Calculated properties

Ag4Cu3 [I4mm]; DFT-PBEsol; density of states within about 0.2 eV of the Fermi level 0.281 states/eV per atom
Al3Sc2Ge2 [C2/m], (100) slab, 14.4 Å film; DFT (r2SCAN); density of states within about 0.2 eV of the Fermi level 0.388 states/eV per atom
Zr4SiC2P [P-6m2]; DFT (r2SCAN); density of states within about 0.2 eV of the Fermi level 0.315 states/eV per atom
AlCr4 [I4/m]; hybrid DFT (HSE06); density of states within about 0.2 eV of the Fermi level 0.449 states/eV per atom
TlHg, film with its surfaces parallel to the (110) planes, about 11 Å thick, with Li for the outermost Hg; WC (remark: doubtful); density of states within about 0.2 eV of the Fermi level 0.414 states/eV per atom
Al2Zn3Mg2 [C2/m]; r2SCAN+D4; density of states within about 0.2 eV of the Fermi level 0.286 states/eV per atom
TaTiO4 [P2/c], (001) slab, 5.0 Å film; v2-sregTM; density of states within about 0.2 eV of the Fermi level 0.114 states/eV per atom; spin polarisation near the Fermi level 39.83 %; largest spin moment on one atom 0.502 μB
CuIr2Sc3 [P4/mmm]; DFT (r2SCAN); density of states within about 0.2 eV of the Fermi level 0.393 states/eV per atom
Ni2RhFe [I4/mmm]; hybrid DFT (HSE06); density of states within about 0.2 eV of the Fermi level 0.308 states/eV per atom; spin polarisation near the Fermi level -20.26 %; largest spin moment on one atom 3.445 μB
Ir3Si [I4/mcm], (101) slab, 10.9 Å film; DFT (r2SCAN); density of states within about 0.2 eV of the Fermi level 0.707 states/eV per atom
Ag3Cu [R-3m], (10-10) surface, 8.1 Å film; DFT-PBEsol; density of states within about 0.2 eV of the Fermi level 0.308 states/eV per atom
SnTe5, (100) film, about 11 Å thick, with Se for the outermost Te; DFT-PBEsol; density of states within about 0.2 eV of the Fermi level 0.579 states/eV per atom
In3RuY2 [P63/mmc], (10-10) slab, 10.0 Å film; r2SCAN+SOC; density of states within about 0.2 eV of the Fermi level 0.695 states/eV per atom
Sn2Ti2Sc2N [I4/mmm], (001) slab, 22.1 Å film; r2SCAN+rVV10; density of states within about 0.2 eV of the Fermi level 0.710 states/eV per atom
Zr2IrPtSi2 [Pmn21], (100) surface, 7.8 Å film; r2SCAN+rVV10+SOC; density of states within about 0.2 eV of the Fermi level 0.631 states/eV per atom
Sc5Pt4Sn [P4/mmm], (101) surface, 12.8 Å film; r2SCAN+rVV10+SOC (remark: doubtful); density of states within about 0.2 eV of the Fermi level 0.623 states/eV per atom